* R3m Ga$_{3}$PO$_{7}$ (11$\bar{2}$0) deposited on P6$_{3}$mc BeO (11$\bar{2}$0): r²SCAN+rVV10 work of separation (WoS) 1.48 J/m^2, closest atomic contact across the interface 1.62 Å, interface dipole Δ -0.22 eV
* Cu (111) bonded to WC-terminated W$_{2}$C (110): r²SCAN+rVV10 interfacial cleavage energy 3.49 J/m^2, metal–substrate work of adhesion W$_{a}$ (not exceeding 2σ_metal) 3.49 J/m^2, wetting angle 28 °, interface distance d$_{int}$ 1.45 Å
* P21/c La2SiO5(010) on Fm-3m HfN(100): r²SCAN+rVV10 (remark: an idealized interface; this method failed its lab check) static (relaxed-ion) inverse interfacial capacitance -1.4 m²/F, interface contribution to EOT (relaxed ions) -0.5 Å
* P4$_{2}$/mnm MoO$_{2}$ (100) deposited on P$\bar{4}$m2 HgCdTe$_{2}$ (100) [zincblende (110)]: r²SCAN+rVV10 closest atomic contact across the interface 3.12 Å, interface dipole Δ 0.96 eV